Calculated properties

Within RPBE//rev-vdW-DF2, the decomposition of Si₃H₈* into SiH₃SiHSiH₃* and H* over Si-terminated C54 TiSi₂(111) with CH₃ preadsorbed at 10.3 × 10¹⁴ cm⁻² (supercell area of 1.36 nm²) (remark: the surface itself rearranges; it may split as it lands; the layer has a lower arrangement that the search missed; the layer rearranges into a lower form than its reference; may include a further rebuilding of the surface; the barrier may be too low, as DFT didn't follow the whole path; the reactant is unbound in this method, so this means little) is found to have an activation barrier from the adsorbed reactant of 2.16 eV.